Calculated properties

compound  case  method  remark  reaction energy of the ligand's uptake [eV]
BaF2(111)  reaction Ba(NMe2)* + F* + Ga(NMe2)3(g) → Ba(NMe2)2* + GaF(NMe2)2(g) at a top Ba atom (originally bonded to 7 F), 1.48 nm² surface cell  r²SCAN+rVV10  not checked against measurements  1.46
fluorinated (-111) facet of m-HfO2 carrying 18.3 F per square nanometre  reaction Hf* + F* + Ga(NMe2)3(g) → Hf(NMe2)* + GaF(NMe2)2(g) at a top Hf atom (originally bonded to 6 F; already out on the surface, 6.3 Å from its lattice site), on a reconstructed surface, cell area 1.31 nm²  rev-vdW-DF2//r²SCAN+rVV10  not checked against measurements; includes a rearrangement of the surface; the surface has many rebuilt forms, and lower ones may exist; the surface is metastable, as it has a lower form  0.21
β-ZrF4(100) surface  reaction Zr* + NMe3(g) → Zr(NMe3)* at a top Zr atom (originally bonded to 6 F), 1.54 nm² surface cell  HSE06-D3(BJ)//r²SCAN+rVV10  not checked against measurements  -1.63
five-coordinate site of FeF3(01-12)  reaction Fe(CH3)* + F* + Al(CH3)3(g) → Fe(CH3)2* + AlF(CH3)2(g) at a top Fe atom (originally bonded to 5 F), 1.33 nm² surface cell  r²SCAN+rVV10  not checked against measurements; a state may be metastable; its electronic state is in doubt  -0.10
bare (110) surface of rutile SnO2  reaction Sn(Me2amd)2* + H(Me2amd)(g) → Sn(Me2amd)3* + H* (on O) (Me2amd = N,N'-dimethylacetamidinate) at a top Sn atom (originally bonded to 5 O), 1.29 nm² surface cell  r²SCAN+rVV10  not checked against measurements; a state may be metastable; sensitive to the slab's thickness  0.27
fluorinated MgO(111), with 13.1 F per nm²  reaction Mg* + F* + HCl(g) → MgCl* + HF(g) at a top Mg atom (originally bonded to 3 O and 3 F), 1.22 nm² surface cell  r²SCAN+rVV10  not checked against measurements  0.72
fluorinated α-Al2O3(0001), with 15.3 F per nm²  reaction Al(CF3COO)2* + F* + CF3COOH(g) → Al(CF3COO)3* + HF(g) at a top Al atom (originally bonded to 3 O and 3 F), 1.37 nm² cell  r²SCAN+rVV10  not checked against measurements; a state may be metastable  -0.44
ZnF2(110)  reaction Zn* + F* + CH3COOH(g) → Zn(CH3COO)* + HF(g) at a top Zn atom (originally bonded to 5 F), 1.65 nm² cell  RPBE//r²SCAN+rVV10  not checked against measurements  -0.06